Calculated properties

crystal, symmetry, functional, remark, ΔH_f [eV per atom]
AgAu3In4Sn4, P-43m, MACE-MPA-0 (machine-learned potential), -, -0.15
ScHfAu4, P4/mmm, mBEEF, doubtful: it includes the strain energy of another functional's geometry, -0.86
intermetallic Nb₂CoAl₃, "P6₃/mmc, No. 194", GGA-PBEsol, -, -0.46
intermetallic Y₈Zn₂In, "C2/m, No. 12", PET-MAD-S 1.6 (machine-learned potential), -, -0.25
LaB7C, P-6m2, WC, -, 0.43
CdMgZnO3, Cmc21, SCAN+rVV10, doubtful: it includes the strain energy of another functional's geometry, -1.94
intermetallic YCuBi₂, "P4/nmm, No. 129", GGA-PBEsol, -, -0.46
intermetallic Hf₂Zr₃Rh₃, "Immm, No. 71", PET-MAD-S 1.6 (machine-learned potential), -, -0.63
In4SnTe5, I4/mmm, HSE, doubtful: it includes the strain energy of another functional's geometry, -0.31
intermetallic Ti₄Ga₅Sn, "P4/m, No. 83", MACE-MPA-0 (machine-learned potential), -, -0.41
ordered Ta₀.₅Nb₀.₅Pd₃, "P6̄m2, No. 187", vdW-DF3-opt2, -, -0.45
intermetallic BaMgAu, "P6̄2m, No. 189", mBEEF, doubtful: it includes the strain energy of another functional's geometry, -0.62